Computed values

crystal  case  functional  remark  result
wurtzite AlN with Ca on 16.7% of the cation sites and Zr on 16.7% of the cation sites  (0001) film at +2% biaxial strain, one quasi-random Al32Ca8Zr8N48 cell, lowest unconstrained path found for polarization reversal in 48 formula units  HSE06 on r2SCAN+rVV10 geometries  -  computed band gap (at the transition state) 3.01 eV
Mg+Ta co-substituted rocksalt GaN (cation-site fractions: 8.33% Mg, 4.17% Ta)  zero pressure, one Ga42Mg4Ta2N48 SQS  r2SCAN+rVV10  the same calculation in HSE06 missed its lab check  computed band gap (counting any defect levels) 1.60 eV
AbC/AbC-stacked PtSSe over ZrS2 (Se, Pt and S planes from the bottom up)  stacking written from the bottom layer up, anion sites capitalized, lattice mismatch fully accommodated by strain  HSE06 on r2SCAN+rVV10 geometries  not checked against measurements  computed band gap 1.01 eV
aluminum-doped wurtzite Zn0.67Mg0.33O (8.33% of the cation sites) with 4.17% compensating cation vacancies  zero pressure, one Zn26Mg16Al4O48 SQS  HSE06 on r2SCAN+rVV10 geometries  this method missed its lab check  computed band gap (counting any defect levels) 2.88 eV
Pca2_1 HfO2:Sr with 3.12% Sr on the cation sublattice and 1.56% compensating plus 1.56% uncompensated V_O on the O sublattice  zero pressure, one Hf31SrO62 SQS  DFT (PBEsol)  not checked against measurements  computed band gap (counting any defect levels) 1.63 eV
(Mg, Zr) co-doped layered hexagonal AlN with 8.33% Mg and 8.33% Zr on the cation sites, layers held flat  ε_xx = ε_yy = +1% referred to the wurtzite phase's (0001) plane, one SQS realization, Al40Mg4Zr4N48  HSE06 on r2SCAN+rVV10 geometries  this method missed its lab check  computed band gap (counting any defect levels) 2.74 eV
Eu-doped polar orthorhombic Hf0.5Zr0.5O2 (Pca2₁) with Eu on 6.25% of cation sites and charge-compensating vacancies on 1.56% of O sites  zero stress, single Hf15Zr15Eu2O63 SQS, lowest-energy unconstrained switching path found, 32 f.u. reversed  HSE06 on r2SCAN+rVV10 geometries  4f levels left out  computed band gap (at the transition state) 5.27 eV